Computed values

LiMg2AlO4 [Pmc21] was studied in r2SCAN, where its ρ equals 3.51 g/cm^3, its E_compound − E_competing phases equals 79 meV per atom and its atomization energy per atom equals 5.39 eV per atom.
BaSr2Nb6F20 [P21/m] was studied in r2SCAN, where its ΔHf equals -3.3 eV per atom.
Within r2SCAN, Au2Al3O6 [P-62m] is found to have a net magnetic moment μ of 0.0 μB per atom.
Within HSE06 with spin-orbit coupling where it matters, at 300 K, SrSiO2(OH)2 [Fdd2] is found to have an electron density-of-states effective mass (HSE06) of 0.44 m₀.
N on the O site in PtMo2O8 [P2/c] was studied in the study of a defect (r2SCAN+rVV10, against HSE06's band edges), where its defect formation energy for a midgap Fermi level, minimized over the allowed atomic chemical potentials equals 2.90 eV.
The (001) surface of Sr2C2O [Pnma] was studied in r2SCAN, where its adsorption energy of intact NH3 (r²SCAN) equals -0.63 eV.
Within r2SCAN+rVV10, Cs6Ag3Ta2SbTe12 [C2/c] is found to have a bulk modulus B0 of 15 GPa.
Y2MgGeO6 [P21/c] was studied in HSE06, where its high-frequency dielectric constant equals 3.76, its wavenumber of the lowest optical phonon at the Γ point equals 112 1/cm and its highest zone-centre vibrational frequency including the LO shift equals 707 1/cm.
Be on Al's site in AlPoAt [Pnma] was studied in r2SCAN+rVV10, where its room-temperature linewidth of the acceptor emission band equals 0.27 eV.
Within r2SCAN, Ba2LaSc2O6 [I4/mmm] is found to have a ΔHf of -3.4 eV per atom.
LaTh2ON3 [Pnma] was studied in r2SCAN+rVV10, where its average volume per atom equals 17 Å^3/atom.
Cs3SiB11H2 [I4mm] was studied in HSE06, where its calculated minimum direct energy gap equals 0.57 eV.
Within r2SCAN, the (10-14) surface of ilmenite-type calcium metaplumbate is found to have a surface energy γ of 1.0 J/m^2.
Within HSE06, Bi3GeVMoO12 [Fdd2] is found to have a calculated Eg of 4.0 eV.
Within PET-OMat, by classical dynamics, BaThCuZnSi2 [P3m1] (temperature: 1200) is found to have a mean linear thermal expansion coefficient from 300 to 1200 K by molecular dynamics with a universal interatomic potential of 14.5 ppm/°C.
Within r2SCAN+U+rVV10, the (130) surface of Ni(BF4)F [P4/n] is found to have a surface energy γ of 0.7 J/m^2.